Calculated properties

Q: What does transition-state theory on r2SCAN+rVV10 (no better than guessing on published processes) give for the initial uptake of bis(ethylcyclopentadienyl)ruthenium after the inhibitor trichloro(propyl)silane (100 Pa; a layer with a one-molecule gap in each cell wherever it stays) on bare Cu(111) vs. methylated amorphous SiO₂ standing in for SiOCH, σ(Si-CH₃) = 2.8 nm⁻², σ(OH) = 1.4 nm⁻² (precursor at 10 Pa) (remark: this method missed its lab check on sticking probabilities; first steps on ideal surfaces, not a film's selectivity; one patch of a glass that a learned potential made; the slab may have a lower form; this approach missed its lab check on selectivity; uptake on Cu(111) may be too high; uptake on SiOCH may be too high)?
A: The log10 of the uptake rate on Cu(111) over that on SiOCH (250 °C) is 15.0.